## B2 IrAl (space group Pm-3m)
r2SCAN results
electronic density of states at the Fermi level N(EF): 0.18 per eV per atom

## RbH3P2O6 (space group P-1, No. 2)
r2SCAN shifted to the HSE06 gap results
index of refraction at 589 nm for light polarized 30° from the c-axis: 1.55
n(589 nm) at 41° from the b axis: 1.58
refractive index at 589 nm for light polarized at 17° to a: 1.59

## RhSmSi3 (space group I4mm, No. 107)
r2SCAN results
abs. cross section per particle volume (small sphere in water, 400–700 nm): 12 μm²/μm³
abs. cross section per particle volume (small sphere in water, 700–1350 nm): 4.7 μm²/μm³

## AlBiO3 (space group Pmc2_1, No. 26)
r2SCAN + spin-orbit coupling results
spin-orbit-induced spin splitting in the valence band: 22 meV
VB spin-splitting coefficient α: 0.46 eV Å
spin splitting of the conduction band: 0.00 meV

## AlTi3C2 (space group P6_3/mmc, No. 194)
r2SCAN results
orbital-resolved DOS at EF for Ti 3d (eV⁻¹ per Ti atom): 0.46
orbital-resolved DOS at EF for Al 3p (eV⁻¹ per Al atom): 0.15
orbital-resolved DOS at EF for C 2p (eV⁻¹ per C atom): 0.030

## CuSe2 (space group Pnnm, No. 58)
r2SCAN results
worst-axis resistivity scaling figure of merit ρ0 × λ: 16.2 ×10⁻¹⁶ Ω m²

## perovskite ScEuO3
r2SCAN results
5d-projected electron count per Eu site in the occupied bands: 1.2
VBM-referenced center of mass of the occupied Eu 5d partial DOS: -2.57 eV
4f-projected electron count per Eu site in the occupied bands: 6.2
VBM-referenced center of mass of the occupied Eu 4f partial DOS: -0.97 eV
3d-projected electron count per Sc site in the occupied bands: 1.2
VBM-referenced center of mass of the occupied Sc 3d partial DOS: -2.57 eV

## CuTmGe (space group P6_3/mmc, No. 194)
r2SCAN results
energy width ΔE of the hyperbolic window: 0.21 eV
interband ε2 averaged over 800–2500 nm: 27

## ZrUNa2N4 (space group P2/m, No. 10)
r2SCAN shifted to the HSE06 gap results
RI (long-wavelength limit): 2.57
high-frequency dielectric constant ε∞: 6.62
n(589 nm): 2.80
static electronic birefringence: 0.622
birefringence Δn at 589 nm: 0.785
direct absorption edge (α = 1 μm⁻¹): 2.44 eV

## C6H6CuIN2O (space group P2_1/c, No. 14)
r2SCAN+rVV10 results
3d-projected electron count per Cu site in the occupied bands: 9.8
VBM-referenced center of mass of the occupied Cu 3d partial DOS: -1.46 eV
2p-projected electron count per C site in the occupied bands: 2.4
VBM-referenced center of mass of the occupied C 2p partial DOS: -6.33 eV
2p-projected electron count per O site in the occupied bands: 4.6
VBM-referenced center of mass of the occupied O 2p partial DOS: -4.46 eV

## Sr4Sn4O11 (space group P1)
r2SCAN results
shear modulus: 61.8 GPa
E: 154 GPa
Poisson's ratio ν: 0.24
density: 6.18 g/cm3
modulus of hydrostatic compression: 95.7 GPa
Ranganathan–Ostoja-Starzewski anisotropy index: 0.45

## C4H12Cl2CuN20 (space group P4nc)
r2SCAN+rVV10 results
mean Cu Bader volume: 9.4 Å3
mean C Bader volume: 4.9 Å3
mean N Bader volume: 13.1 Å3
mean H Bader volume: 2.7 Å3
mean Cl Bader volume: 27.1 Å3

## AuLa5 (space group P4/mmm, No. 123)
r2SCAN results
unscreened free-carrier plasma energy ħω_p: 2.82 eV
minimum unscreened plasma energy over polarizations: 1.81 eV
energy of the lowest plasmon mode: 9.34 eV
plasmonic figure of merit −ε′/ε″ at 633 nm: 0.39
solar-weighted absorptance of an optically thick sample: 35 %
light transmittance τv of a 10 nm layer: 21 %

## CsCmPo2 (space group R-3m, No. 166)
r2SCAN+rVV10 results
mean Cs Bader volume: 41.3 Å3
average Bader volume of Cm: 23.7 Å3
mean Po Bader volume: 53.1 Å3

## SmNdBr3 (space group C2/m, No. 12)
r2SCAN+rVV10 results
E_f: -1.79 eV/atom

## Mg2Pd5ZnSi2 (space group P4/mbm)
r2SCAN results
reflectivity at 450 nm: 44 %
reflectivity at 550 nm: 51 %
reflectivity at 633 nm: 60 %
reflectivity at 650 nm: 62 %